First-principles data

According to GGA-PBEsol, Sc3TaN4 in Cmmm has an atomic volume of 10.8 Å3/atom.
According to r2SCANh, LiCaSb in Pnma has a calculated smallest direct gap of 1.41 eV, a calculated SOC-corrected band gap of 1.26 eV, a crystal density of 3.80 g/cm3 and a formation energy ΔEcp relative to the most competing phases of -86 meV per atom.
According to r²SCAN, Fe2NaSi2 in No. 139 has a bulk modulus K of 105 GPa.
According to linear response in r2SCAN, Zn3Ni2Ti3 in No. 166 (spin-orbit: if heavy) has an electron-phonon coupling strength of 0.30.